{"compound": "ordered Ba0.25Ca0.75Se(1 1 0)", "space_group": "P4/mmm", "system": "t_film = 6.1 Å", "method": "DFT (PBEsol)", "ionization potential [eV]": 4.28}
{"compound": "Au5Cu4(0 0 1)", "space_group": "I4/mmm", "system": "t_film = 5.5 Å", "method": "DFT (r2SCAN)", "surface energy [J/m²]": 1.31}
{"compound": "ZrTiPd2", "space_group": "P4/mmm", "system": "(110) surface, 10.8 Å film", "method": "r²SCAN-L", "remark": "doubtful: it includes the strain energy of another functional's geometry", "surface energy [J/m²]": 1.52}
{"compound": "ZrGaAl2", "space_group": "I4/mmm", "system": "neutral Va_{Al}, 36-atom supercell", "method": "DFT (r2SCAN)", "mean outward shift of the defect site's first shell of neighbours [Å]": -0.033, "largest shift of a host atom [Å]": 0.138}
{"compound": "Ta7WC4", "space_group": "Pm", "system": "neutral Va_{Ta} (site 3 of 7), 24-atom supercell", "method": "DFT (r2SCAN)", "density of states within about 0.4 eV of the Fermi level [states/eV per atom]": 0.352}
{"compound": "CoPt4Cu5", "space_group": "P-1", "method": "vdW-DF-C09", "calculated band gap [eV]": 0.00}
{"compound": "ScPt3Al2(10-10)", "space_group": "P6_3/mmc", "system": "t_film = 7.4 Å", "method": "r²SCAN+SOC", "remark": "doubtful: it includes the strain energy of another functional's geometry", "surface energy [J/m²]": 2.03}
{"compound": "IrAsTe", "space_group": "P213", "method": "DFT (PBEsol)", "onset of strong absorption (10 per μm) [eV]": 1.711, "reflectance at 589 nm [%]": 52.69, "refractive index at 589 nm": 5.893, "extinction coefficient at 589 nm": 1.518, "refractive index at 193 nm": 1.436, "extinction coefficient at 193 nm": 2.459}
{"compound": "In2Ga4PAs5", "space_group": "P3m1", "system": "Pb_{In} (next to 1 As and 3 P), on 1 of 8 sublattice sites", "method": "DFT-LDA", "remark": "doubtful: it includes the strain energy of another functional's geometry", "substitution energy [eV]": 1.44}
{"compound": "IrPd2Zn5(1 0 0)", "space_group": "I4/mmm", "system": "t_film = 7.8 Å", "method": "hybrid DFT (HSE06)", "work function [eV]": 4.39}
{"compound": "Na3Ba3As2Bi(10-10)", "space_group": "P-62m", "system": "t_film = 7.1 Å", "method": "HISS+SOC", "ionization potential [eV]": 2.23}
{"compound": "La2AuGa7", "space_group": "P-4m2", "system": "Cu_{Au}, on 1 of 4 sublattice sites", "method": "hybrid DFT (HSE06)", "density of states within about 0.4 eV of the Fermi level [states/eV per atom]": 0.233}
{"compound": "monoclinic silver(I) carbonate", "method": "WC", "calculated widest gap near the Fermi level [eV]": 0.471, "calculated gap between filled and empty levels [eV]": 0.471, "observed": "band gap 2.5 eV (monoclinic)"}
{"compound": "Hf4Pt4AlInSb2", "space_group": "I-4", "method": "DFT (r2SCAN)", "volume [Å³ per atom]": 20.8}
{"compound": "Au3Ag", "space_group": "I4/mmm", "system": "(100) surface, 8.1 Å film", "method": "WC", "remark": "doubtful", "density of states within about 0.2 eV of the Fermi level [states/eV per atom]": 0.338}
{"compound": "Mn3Co4Pt", "space_group": "P-4m2", "system": "Ir_{Co} (site 2 of 3), on 1 of 16 sublattice sites", "method": "DFT (r2SCAN)", "remark": "doubtful: the cells may be in different spin or electronic states, so their differences needn't come from the stated change", "substitution energy [eV]": -0.41}
{"compound": "Au3Ag2In4", "space_group": "P3m1", "method": "DFT (PBEsol)", "elastic constant C44 [GPa]": 13.70, "Poisson's ratio (Hill average)": 0.436, "longitudinal speed of sound in a polycrystal [km/s]": 3.056, "transverse speed of sound in a polycrystal [km/s]": 1.030, "elastic Debye temperature [K]": 124.4}
{"compound": "Co3GaAl2(1 1 0)", "space_group": "P4/mmm", "system": "t_film = 6.0 Å", "method": "hybrid DFT (HSE06)", "remark": "doubtful: it includes the strain energy of another functional's geometry", "surface energy [J/m²]": 2.30}
{"compound": "NbMo2Si6", "space_group": "C222", "system": "neutral Va_{Si} (next to 4 Mo, 1 Nb and 5 Si), 36-atom supercell", "method": "DFT (PBEsol)", "density of states within about 0.4 eV of the Fermi level [states/eV per atom]": 0.376}
{"compound": "Mg6STe4Se", "space_group": "C2", "method": "DFT (PBEsol)", "remark": "doubtful", "mean electronic relative permittivity": 8.062, "long-wavelength refractive index (mean over directions)": 2.839}
{"compound": "FeIr2Pd(11-20)", "space_group": "R3m", "system": "t_film = 8.1 Å", "method": "hybrid DFT (HSE06)", "work function [eV]": 4.60}
{"compound": "stishovite (SiO2)", "space_group": "P42/mnm", "system": "Re substituting for Si, 1 in 16", "method": "DFT (PBEsol)", "substitution energy [eV]": 6.47}
{"compound": "CoSn2 (cobalt distannide)", "space_group": "I4/mcm", "system": "Ir_{Co}, on 1 of 8 sublattice sites", "method": "hybrid DFT (HSE06)", "substitution energy [eV]": -1.45}
{"compound": "Co2Al3(10-11)", "space_group": "R-3m", "system": "t_film = 9.4 Å", "method": "DFT (PBEsol)", "work function [eV]": 4.42}
{"compound": "Cd2Hg3Zn2Te7", "space_group": "Cm", "system": "neutral Va_{Te} (site 2 of 7), 42-atom supercell", "method": "hybrid DFT (HSE06)", "calculated gap between filled and empty levels [eV]": 0.366}
{"compound": "Ga4Al3As7", "space_group": "C2", "system": "neutral Va_{Ga} (site 1 of 2), supercell size: 56 atoms, reference: pure elements", "method": "hybrid DFT (HSE06)", "remark": "doubtful: it includes the strain energy of another functional's geometry", "defect formation energy [eV]": 4.76}
{"compound": "HfMoNb", "space_group": "P4/nmm", "method": "DFT (PBEsol)", "volume [Å³ per atom]": 17.8}
{"compound": "ZrNbSi2As2", "space_group": "P4mm", "system": "Hf substituting for Zr, 1 in 4", "method": "DFT (r2SCAN)", "density of states within about 0.4 eV of the Fermi level [states/eV per atom]": 0.263}
{"compound": "SrSnO3 (strontium stannate)", "space_group": "Cmcm", "system": "(1 1 0) slab, t_film = 6.1 Å", "method": "hybrid DFT (HSE06)", "electron affinity [eV]": 2.97}
{"compound": "Ca3Al2O6 (tricalcium aluminate)", "space_group": "I4/mmm", "system": "(1 0 1) slab, t_film = 7.2 Å", "method": "r²SCAN+D4", "surface energy [J/m²]": 1.18}
{"compound": "HfGeO4 (hafnium germanate)", "space_group": "I4_1/a", "system": "Ir_{Hf}, on 1 of 10 sublattice sites", "method": "DD-RSH-CAM", "remark": "doubtful", "calculated widest gap near the Fermi level [eV]": 3.736}
{"compound": "AlB2 (aluminum diboride)", "space_group": "P6/mmm", "system": "(11-20) slab, t_film = 9.0 Å", "method": "LDA (VWN)", "density of states within about 0.2 eV of the Fermi level [states/eV per atom]": 0.206}